When Al2GaPAs2 (P1) is calculated with r2SCAN meta-GGA (remark: doubtful: it includes the strain energy of another functional's geometry), the mixing energy relative to Ga₃PAs₂ and Al₃PAs₂ in the P3m1 structure is 2.544 meV per atom.